When Ca2MnPd7P3 in I-4m2, #119 is calculated with r2SCAN, the incompressibility is 128 GPa. When TmNi4As2 in P4_2/mnm, #136 is calculated with r2SCAN, the incompressibility is 165 GPa. When SrCuN in Pnma, #62 is calculated with r2SCAN, the incompressibility is 74 GPa. When Ca2RhAg in Fm-3m, #225 is calculated with r2SCAN, the incompressibility is 59 GPa. When SrAuZn2Ge in I4mm is calculated with r2SCAN, the incompressibility is 73 GPa. We ran r2SCAN on LaPd2Au3 in Imm2 and found that its incompressibility is 129 GPa. When SrHf(PO4)2 in P-3, #147 is calculated with r2SCAN, the incompressibility is 37 GPa. When ScCu5Sn2 in P4/mmm, #123 is calculated with r2SCAN, the incompressibility is 113 GPa.